Task: estimate the PBE+rVV10L result for CSiO4 (No. 216).
Answer: Poisson's ratio (Hill) 0.330, longitudinal sound velocity vl (polycrystalline) 11.28 km/s, vt (polycrystal) 5.684 km/s and Debye temperature ΘD from the average sound velocity 796.9 K

Task: estimate the DFT-PBEsol result for Ta3AlC (Pm-3m).
Answer: Poisson's ratio (Hill) 0.465, longitudinal sound velocity vl (polycrystalline) 4.394 km/s, vt (polycrystal) 1.130 km/s and Debye temperature ΘD from the average sound velocity 154.4 K

Q: What does DFT-r2SCAN give for B2 IrAl?
A: The Poisson's ratio (Hill) is 0.315, the longitudinal sound velocity vl (polycrystalline) is 5.375 km/s, the vt (polycrystal) is 2.792 km/s and the Debye temperature ΘD from the average sound velocity is 390.8 K.

Q: What does DFT-PBE give for Fe2GaAl (No. 123)?
A: The Poisson's ratio (Hill) is 0.282, the longitudinal sound velocity vl (polycrystalline) is 6.418 km/s, the vt (polycrystal) is 3.535 km/s and the Debye temperature ΘD from the average sound velocity is 512.5 K.

Task: estimate the DFT-PBE result for RbKCd2F6 (Fm-3m).
Answer: Poisson's ratio (Hill) 0.325, longitudinal sound velocity vl (polycrystalline) 4.431 km/s, vt (polycrystal) 2.255 km/s and Debye temperature ΘD from the average sound velocity 287.0 K

Task: estimate the DFT-PBEsol result for Zr3NbC4 (No. 221).
Answer: Poisson's ratio (Hill) 0.208, longitudinal sound velocity vl (polycrystalline) 8.471 km/s, vt (polycrystal) 5.144 km/s and Debye temperature ΘD from the average sound velocity 733.9 K

Task: estimate the DFT-PBEsol result for AgI (No. 225).
Answer: Poisson's ratio (Hill) 0.365, longitudinal sound velocity vl (polycrystalline) 3.005 km/s, vt (polycrystal) 1.387 km/s and Debye temperature ΘD from the average sound velocity 155.5 K
Experimentally, AgI (B3, F-43m) has a longitudinal speed of sound of 2.28 km/s (polycrystal). Experimentally, AgI (phase not stated) has a transverse speed of sound of 0.88 km/s (298 K). Experimentally, AgI (wurtzite, P63mc) has a Poisson's ratio of 0.413 (298 K, Hill average of measured single-crystal constants, ultrasonic pulse). Experimentally, AgI (zincblende, F-43m) has a Debye temperature of 134 K.

Q: What does DFT-PBE give for In3GaBr3 (No. 221)?
A: The Poisson's ratio (Hill) is 0.351.

Task: estimate the DFT-PBEsol result for ScRh (No. 221) (with the lattice vectors of YRh).
Answer: Poisson's ratio (Hill) 0.282, longitudinal sound velocity vl (polycrystalline) 4.098 km/s, vt (polycrystal) 2.256 km/s and Debye temperature ΘD from the average sound velocity 279.0 K
Experiment gives unstrained ScRh (CsCl type, Pm-3m) a Debye temperature of 409 K (calorimetric, extrapolated to 0 K).

Task: estimate the DFT-PBE result for GaAlSbBi (No. 25) (remark: doubtful).
Answer: Poisson's ratio (Hill) 0.262

Q: What does revPBE give for zincblende MgS?
A: The Poisson's ratio (Hill) is 0.330, the longitudinal sound velocity vl (polycrystalline) is 6.317 km/s, the vt (polycrystal) is 3.182 km/s and the Debye temperature ΘD from the average sound velocity is 370.3 K.

Task: estimate the DFT-PBEsol result for CdSc2O4 (No. 227).
Answer: Poisson's ratio (Hill) 0.335, longitudinal sound velocity vl (polycrystalline) 6.852 km/s, vt (polycrystal) 3.417 km/s and Debye temperature ΘD from the average sound velocity 486.3 K